rev-vdW-DF2//r2SCAN+rVV10 gives the etch step (*Ge)2(*GeCl)SiCl + HCl(g) → (*Ge)2SiCl2 + *GeHCl (HCl breaking the Si-Ge dimer bond; Ge in place of three of the site's Si neighbours) on dimer-reconstructed Si(100)-(2×1) surface with each dimer atom capped by one Cl (1.18 nm² cell) (remark: r2SCAN+rVV10 missed its lab check on barriers) an intrinsic barrier from the adsorbed state of 1.62 eV, an E$_{TS}$ − E$_{separated}$ reactants of 1.45 eV and a backward reaction barrier of 1.32 eV.
r2SCAN+rVV10 predicts that a Pca2_1 HfO$_2$ (001) slab in vacuum (6 cation layers) (polar axis c, 1×2 cell, with 1 × (F⁻ added on the positive face and O replaced by F on the negative face) per 52 Å² cell) (remark: not checked against measurements) has a mid-film polar off-centering as a proportion of bulk, measured along the bulk off-centering direction of 65 %, a magnitude of the lateral cation–anion polar displacement at the film's mid-thickness of 0.021 angstrom and a polar displacement Δz (cation minus anion) in the central layers of the slab, toward the positive surface of 0.187 angstrom.
r2SCAN on r2SCAN+rVV10 geometries predicts that an interstitial O at the 180° domain wall on (010) in polar orthorhombic (Pca21) Hf0.5Zr0.5O2 (with the tetragonal pattern reversed and the polar layers in register, which is locally Pbca, cations ordered in planes that alternate along c, charge -2, defect at (0, 0, 0.5) of the non-polar parent's cell, one defect per 53 Å² of wall) (remark: not checked against measurements; the defect partly reverses its neighbours; the defect changes its form as the wall passes; uncorrected for its images' field, which can attract the wall) has an absolute energy difference between the two domains of 0.000 eV.
r²SCAN predicts that an O atom (bonded to 1 In and 2 Ga; 3.73 Å from the defect) at interstitial H (charge +1; as a hydroxyl; nearest metals Ga at 2.4 Å, Zn at 2.4 Å, In at 3.1 Å, Ga at 3.3 Å and Ga at 3.3 Å) in low-density amorphous InGaZnO$_4$ (5.24 g/cm³) (remark: not checked against measurements; a learned potential made the glass; without the cell's charged background, about 0.2 eV higher per unit of positive charge; with the core hole its sign may differ) has an initial-state oxygen 1s core-electron binding energy minus its mean value in the film without defects of 0.38 eV and an O 1s binding energy shift in the initial-state approximation, relative to the same atom without the defect of 0.10 eV.
r2SCAN+rVV10//rev-vdW-DF2 gives the surface reaction AlClF$_2$_ads → AlClF_ads + F_ads on IrAl(110), Al/Ir termination (remark: this method puts whole depositions too far uphill) a Δ$_r$E for separately adsorbed species of 0.76 eV.
r2SCAN with HSE06 band edges predicts that fluorine at the carbon position in tetraboron carbide (space group #8) (on the 2a site with 4 B neighbours at a mean 1.56 Å) (remark: the host's gap may be too narrow) has an E(+1/-1) - E$_{VBM}$ of 1.83 eV and an E$_{CBM}$ - E(+1/-1) of 1.97 eV.
GGA-PBEsol gives elemental iron (space group #229) (in tension along [100], other stresses relaxed) a small-strain Young's modulus of 208 GPa.
DD-PBE0 predicts that O interstitial in amorphous In-Ga-Zn-O (In:Ga:Zn = 1:1:4) (Fermi level at the conduction band minimum, against ½O2) (remark: a learned potential made the glass; not checked against measurements, and a related check on crystals missed) has a formation energy standard deviation among defect sites, charge 0 of 0.22 eV and a formation energy standard deviation among defect sites, charge -2 of 0.40 eV.
binary-encounter-Bethe (BEB) theory on Hartree-Fock orbitals with an ωB97M-V threshold predicts that gaseous CoF4 (name: cobalt tetrafluoride) (remark: not checked against measurements; Hartree-Fock's electronic state may differ from DFT's) has a total ionization cross section at an incident electron energy of 15 eV of 0.0127 Å², a total ionization cross section at an incident electron energy of 20 eV of 0.340 Å², a total ionization cross section at an incident electron energy of 30 eV of 2.14 Å², a total ionization cross section at an incident electron energy of 50 eV of 4.36 Å², a total ionization cross section at an incident electron energy of 70 eV of 5.45 Å² and a total ionization cross section at an incident electron energy of 100 eV of 6.08 Å².
r2SCAN+rVV10//rev-vdW-DF2 predicts that the reaction Zn(C2H5)(acac)* → Zn(acac)* + C2H5* on Rh(111) (acac: acetylacetonate) (remark: this method puts whole depositions too far uphill; the slab's lower magnetic state isn't used) has a Δ$_r$E for separately adsorbed species of -0.07 eV.
RPBE//r2SCAN+rVV10 gives the reaction Al* + 3 F* + 2 CH3OH(g) → Al vacancy + AlF(OCH3)2(g) + 2 HF(g) at a top Al atom (originally bonded to 2 O and 2 F) on a-Al$_2$O$_3$ with 7.2 F/nm² (1.11 nm² cell) (remark: r2SCAN+rVV10 missed its lab check on which materials etch; one patch of a glass that a learned potential made; the surface is metastable, as it has a lower form) a net reaction energy per atom removed of 2.83 eV.
r2SCAN+rVV10 predicts that a C atom (in C16H41HfN4; bonded to 3 H and C; 2.5 Å above the adsorbate-free surface's top heavy atom) of reacted Hf(NEt2)4 (turned into C16H41HfN4 (with H from the slab, on O)) on α-cristobalite SiO$_2$(101) slab with single (Q3) silanols at a coverage of 4.9 nm⁻² (coverage 0.61 per nm²) (remark: other products may be lower) has an interatomic distance between bonded C and H atoms of 1.09 angstrom and an internuclear distance of the carbon-carbon bond of 1.52 angstrom.
rev-vdW-DF2 gives the reaction CH3C(CH3)NH* → CH3C(CH3)N* + H* on Mo(321) a N–H distance in the transition state, breaking bond of 1.37 angstrom, a magnitude of the TS imaginary frequency with the slab atoms held fixed of 1269 cm⁻¹, a q$_{ads}$(TS), net Bader charge of -0.95 e and a ZPE correction to E$_a$,fwd of -0.20 eV.
ωB97M-V/SMD//B3LYP-D4 gives the first intermediate in the aqueous cleavage of the Hf-N bond of Hf(NH2)3-NHHf(NH2)3 (a cluster model of a nitrogen-rich nitride of Hf) by H3PO4 (3 further explicit waters, etchant at 1 mol/L, a path on which the metal first binds the new group; at this point: with the bond whole and a new group other than water on the metal) a Wiberg bond order (WBO) of the hafnium–nitrogen bond to the leaving group of 0.93, a q$_{IAO}$(central Hf) of 1.61 e and a net atomic charge of the leaving N from IAO population analysis of -1.03 e.
HSE06 gives Cl interstitial in amorphous In-Ga-Zn-O (In:Ga:Zn = 1:3:6) (Fermi level at the conduction band minimum, against ½Cl2) (remark: a learned potential made the glass; not checked against measurements) a formation energy standard deviation among defect sites, charge -1 of 0.26 eV.
LAK on r2SCAN geometries gives a Zn atom (bonded to 4 O and 1 H; to 5 O without the defect; 1.82 Å from the defect) at an O vacancy holding one H (charge +1; as H on metal; the missing O was bonded to 2 In and 2 Zn; nearest metals Zn at 1.8 Å, Zn at 2.3 Å, In at 2.5 Å, In at 2.6 Å and Zn at 2.8 Å) in amorphous In-Zn oxide (In:Zn = 1:3) (remark: such values missed their lab check; a learned potential made the glass) a ⁶⁷Zn quadrupole coupling constant (C_Q) of 14.4 MHz.
r2SCAN+rVV10 predicts that single K atom on freestanding monolayer 1H-WS$_2$ with an O_S substitutional defect in the upper face (where it lands from above, in a periodic sheet of 81 atoms) (remark: the spin state depends on the k-mesh) has an absolute HOMO level on the vacuum scale, atom side of -3.27 eV and a LUMO level, with the atom-side vacuum level as zero of -3.21 eV.
PBEsol on HSE06 geometries predicts that chlorine at a substitutional site in cubic diamond (carbon) (charge +1, spin 1, about C2v symmetry, nucleus: Cl with 4 C at 1.69 to 2.03 Å, part of the defect, 2.03 Å from the atom with the most spin) (remark: the sign means little, as η is near 1) has a ³⁵Cl quadrupole coupling constant of 51.2 MHz.
HISS predicts that missing O atom near the interface of amorphous HfO$_2$ with amorphous Al$_2$O$_3$ (1.0 Å into the amorphous Al2O3 from interface 2, at a site bonded to 2 Al + 1 Hf) (remark: one site in one model; not converged with the cell's size; a lower structure may be missing; the same calculation in HSE06 missed its lab check) has a spacing of the (q/q−1) and (q+1/q) charge transition levels, U_eff = ε(q/q−1) − ε(q+1/q), at q = +1 of -0.75 eV.
ωB97M-V//ωB97X-D3(BJ) predicts that the gas-phase dissociation Mo(NMe2)2⁺ → Mo(NMe2)⁺ + NMe2 (remark: not checked against measurements) has an energy of dissociation at 0 K of 3.41 eV.
r2SCAN-D4//ωB97X-D3(BJ) gives gaseous RuI2(CO)4 (name: tetracarbonyldiiodoruthenium) (remark: not checked against measurements) a vertical ionization energy of 8.24 eV, an adiabatic IP (cation undergoes rearrangement) of 8.04 eV and an adiabatic electron affinity (anion is a weakly bound complex of fragments) of 1.78 eV.
transition-state theory on rev-vdW-DF2//r2SCAN+rVV10 predicts that the reaction N-H* + SiMe3(NMe2) → N-SiMe3* + HNMe2 (SiMe3(NMe2) = (dimethylamino)trimethylsilane) on a-Si$_3$N$_4$ surface bearing 4.3 NH$_2$ groups and 4.3 NH groups per nm² (1.16 nm² cell, gas at 10 Pa) (remark: not checked against measurements; its edge-sharing tetrahedra may be unusually reactive; one patch of a glass that a learned potential made; the slab has a lower form) has an activation energy from the local Arrhenius slope for gaseous product desorption at 250 °C of 0.34 eV and a 250 °C desorption rate constant of the gaseous product, as log10(k/s⁻¹) of 12.8.
scalar-relativistic CCSD(T) predicts that an isolated system of one neutral germanium atom and one neutral lead atom (lowest electronic state found, classical scattering by the repulsive part of the potential, by centre-of-mass energy) (remark: not checked against measurements) has a momentum transfer cross-section σ$_{mt}$ at a collision energy of 100 eV of 4.88 Å² and a momentum transfer cross-section σ$_{mt}$ at a collision energy of 300 eV of 3.20 Å².
B3LYP-D4/C-PCM with 12 explicit outer waters gives [TiF$_4$(H$_2$O)$_2$]⁻(aq) (octahedral, doublet) an average first-shell Ti–F distance of 1.950 angstrom, an average Ti–OH₂ bond length of 2.199 angstrom, a count of donated hydrogen bonds to outer-sphere water of 4 and a number of HOH···solute hydrogen bonds from the outer waters of 6.
r2SCAN+rVV10 predicts that the etch step *ZnF + HF(g) → *ZnF-F + H (on 1 O) (HF splitting its H-F bond) on fluorinated wurtzite ZnO(0001), with 5.6 bridging F per nm² (at a site with one O that starts bonded to Zn at 1.93, Zn at 1.93, Zn at 1.93 and Zn at 1.98 Å, 1.08 nm² cell) (remark: not checked against measurements; a barrierless path may exist; the polar slab has an unscreened field) has a ΔE‡ relative to the adsorbed reactants of 1.16 eV, an energy of the transition state with respect to the infinitely separated reactants of 0.14 eV and a ΔE‡_rev of 0.52 eV.
RPBE//rev-vdW-DF2 predicts that the reaction CCCC* → 2 C2* on Al-terminated γ-TiAl(110) (remark: not checked against measurements) has a Δ$_r$E for separately adsorbed species of 0.25 eV.
LAK on r2SCAN geometries gives an O atom (bonded to 2 In and 1 Zn at 1.93 to 2.12 Å) in amorphous phase of In-Ga-Zn-O with 4:2:3 cation stoichiometry (defect-free, quenched sample 4) (remark: such values missed their lab check; a learned potential made the glass; the sign means little, as η is near 1) an oxygen-17 quadrupolar coupling C_Q of 3.11 MHz.
LDA predicts that a rock-salt MgO supercell with 4 of its 16 Mg atoms replaced by Be (one quasi-random cell, (001) film at +2% biaxial strain, space group P1, pseudocubic axes a ≤ b) (remark: the same calculation in PBEsol on the r2SCAN+rVV10 structure missed its lab check) has an ε$_∞$ along a of 3.16, a relative permittivity at optical frequencies for E ∥ b of 3.17 and a high-frequency dielectric constant along c of 3.12.
r2SCAN+rVV10 gives a free-standing (0001) film of 2 cation layers cut from hexagonal (P-3m1) La2O3 (indexed on a 3.9 × 3.9 × 6.1 Å cell, bare) (remark: not checked against measurements) a ⟨d$_{bond}$⟩ in cation layer 1 from the surface (both faces averaged) of 2.438 angstrom.
r2SCAN on r2SCAN+rVV10 geometries gives a C atom (bonded to 3 H and N; one of 4 alike) of intact adsorbed SiMe2(NMe2)2 on bare CoSi2(111), ending in a Si-Co-Si trilayer (coverage 0.91 per nm²) (remark: the hole is probably overscreened in this small cell) a Bader atomic charge q(C) in the core-hole final state, hole charge counted of -0.84 e and an adsorbate's uptake of Bader electrons in response to core ionisation (overstates the charge transfer) of 0.41.
ωB97M-V//ωB97X-D3(BJ) predicts that the gas-phase reaction Al(CH3)3 + cyclo[CH2SiH2CH2SiH2] → Al(CH2SiH2CH2SiH2CH3)(CH3)2 (second reactant: a molecular model of a carbosilane ring of two Si; surface modeled: a low-k organosilicate) has a transmission coefficient κ (Eckart tunneling, highest TS, 100 °C) of 1.1, a transmission coefficient κ (Eckart tunneling, highest TS, 200 °C) of 1, a transmission coefficient κ (Eckart tunneling, highest TS, 300 °C) of 1 and a transmission coefficient κ (Eckart tunneling, highest TS, 400 °C) of 1.
transition-state theory on optB88-vdW//r2SCAN+rVV10 predicts that butanal adsorbed on amorphous MoO$_3$ with an OH density of 4.1 nm⁻², as a model of native Mo oxide (1.46 nm² cell, gas at 10 Pa) (remark: not checked against measurements; one patch of a glass that a learned potential made) has a log10 θ$_{eq}$ of the intact molecule at 250 °C, neglecting reactions of -3.2.